First-principles data

* Be4HgSSe4 (Imm2): PET-MAD-S 1.6 (machine-learned potential) formation energy from the elements -0.79 eV per atom
* CrFeO4, two-dimensional (2D) nanosheet, in-plane uniaxial ε = +3%, ⊥ shortest lattice translation: PBE+U total magnetic moment per atom 1.00 μB per atom